## gaseous NbF5(PMe3)⁻, doublet, anion of: pentafluoro(trimethylphosphine)niobium
ωB97X-D3(BJ) results
net atomic charge of niobium in the Hirshfeld scheme: 0.67 e
lowest Hirshfeld partial charge on any F atom: -0.40 e
most positive Hirshfeld charge on a single F atom: -0.32 e
net Hirshfeld charge on the coordinated trimethylphosphine: 0.13 e
Hirshfeld spin on Nb: 0.77
lowest spin population on an individual fluorine atom from Hirshfeld analysis: 0.00